Computed values

| crystal | symmetry | functional | result | observed |
|---|---|---|---|---|
| rhombohedral AsCuGeTe | R3m, rhombohedral | r2SCAN+rVV10, quasi-harmonic to first order | mean linear thermal expansion from 300 to 1000 K by r2SCAN 8.4 10⁻⁶/K; thermal pressure coefficient at 300 K by r2SCAN 1.51 MPa/K; mean Grüneisen parameter at 300 K by r2SCAN 0.92; mean linear thermal expansion at 300 K by r2SCAN 7.8 10⁻⁶/K; thermal expansion along a at 300 K by r2SCAN 7.4 10⁻⁶/K; thermal expansion along b at 300 K by r2SCAN 7.4 10⁻⁶/K | - |
| rhombohedral AsGaSZn | R3m, rhombohedral | r2SCAN+rVV10, quasi-harmonic to first order | mean linear thermal expansion from 300 to 1000 K by r2SCAN 7.7 10⁻⁶/K; thermal pressure coefficient at 300 K by r2SCAN 1.58 MPa/K; mean Grüneisen parameter at 300 K by r2SCAN 0.88; mean linear thermal expansion at 300 K by r2SCAN 7.0 10⁻⁶/K | - |
| rhombohedral SnTe | - | r2SCAN+rVV10, quasi-harmonic to first order | mean linear thermal expansion from 300 to 1000 K by r2SCAN 9.1 10⁻⁶/K; thermal pressure coefficient at 300 K by r2SCAN 0.97 MPa/K; mean Grüneisen parameter at 300 K by r2SCAN with dispersion forces 0.761; mean linear thermal expansion at 300 K by r2SCAN 9.1 10⁻⁶/K | SnTe (cubic, Fm-3m): linear thermal expansion coefficient = 21 10⁻⁶/K (270 K) |
| PaSc | P-6m2 | r2SCAN+rVV10, quasi-harmonic to first order | mean linear thermal expansion from 300 to 1000 K by r2SCAN 9.6 10⁻⁶/K; thermal pressure coefficient at 300 K by r2SCAN 1.91 MPa/K; mean Grüneisen parameter at 300 K by r2SCAN 1.08; mean linear thermal expansion at 300 K by r2SCAN 8.8 10⁻⁶/K | - |